Simulation summary

formula  space group  case  theory  remark  result
Ag₂CdSiSeS₃  Cm, #8  -  DFT (r2SCAN)  -  mean Ag on-site force constant 47 N/m; mean Cd on-site force constant 81 N/m; mean Si on-site force constant 264 N/m; mean Se on-site force constant 132 N/m; mean S on-site force constant 148 N/m
NbO2I  Pnma  -  r2SCAN+rVV10  without LO-TO splitting  ω_max(Γ) 765 cm-1
α-calcium chromite  -  300 K  r2SCAN+U  -  50% quantile of the κL-weighted phonon frequency distribution for a 100 nm grain size 127 cm-1; 90% quantile of the κL-weighted phonon frequency distribution for a 100 nm grain size 285 cm-1
Ca₂YBiO₆ (calcium yttrium bismuth oxide)  R3, #146  -  DFT (r2SCAN)  -  V/N 14 Å^3/atom